Simulation summary

| formula | symmetry | system | method | remark | result |
|---|---|---|---|---|---|
| Ti4O | Pm-3m | - | hybrid DFT (HSE06) | - | lowest optical-branch frequency at the BZ center (negative for an imaginary mode) 175.8 cm^-1 |
| HfGa2MgO6 | R3, #146 | +2.4% [11-20] uniaxial strain, lateral dimensions fixed | DFT (r2SCAN) | without LO-TO splitting | highest phonon wavenumber at q = 0 (without LO–TO splitting) 671 cm^-1 |
| AlAg2LaMg | I-4m2, #119 | - | hybrid DFT (HSE06) | - | density of electronic states g(E) within roughly 0.2 eV on either side of the Fermi level 0.610 states/eV per atom |
| Ta2Si3C5 | P3m1, #156 | - | MS-B86bl | - | density of electronic states g(E) within roughly 0.2 eV on either side of the Fermi level 0.296 states/eV per atom |
| GaKH | R-3m, #166 | - | DFT (r2SCAN) | - | lattice parameter a 4.681 Å; unit cell dimension c 20.46 Å; density 2.818 g/cc |
| Zn4CdSe2Te3 | R3m, #160 | - | PET-MAD-S 1.6+D3(BJ) (machine-learned potential) | - | lowest optical-branch frequency at the BZ center (negative for an imaginary mode) 28.84 cm^-1 |
| ZnRu2V | P4/mmm, #123 | - | hybrid DFT (HSE06) | - | density of electronic states g(E) within roughly 0.2 eV on either side of the Fermi level 0.470 states/eV per atom; Fermi-surface average of v_F 4.702 10⁵ m/s; isotropic shear modulus μ (Hill approximation) 103.6 GPa; Hill-averaged Young's modulus 271.4 GPa; c11 414.1 GPa; c12 166.7 GPa |
| Nb2W2CN | P3m1, #156 | - | DFT (PBEsol) | - | calculated band gap 0.00 eV |
| AgSr2LiAs2 | P-6m2, #187 | - | DFT (PBEsol) | - | isotropic shear modulus μ (Hill approximation) 35.62 GPa; Hill-averaged Young's modulus 86.39 GPa; c11 118.8 GPa; c12 34.83 GPa; c13 24.98 GPa |
| ZnPtBa | Cmcm, #63 | - | DFT (PBEsol) | - | atomic volume 25.0 Å³/atom |
| TaAgCl6 | R-3, #148 | - | DFT (PBEsol) | - | calculated band gap 1.85 eV |
| Sr2Ba2P2O | I4/mmm, #139 | - | DFT (PBEsol) | - | B_0 51 GPa |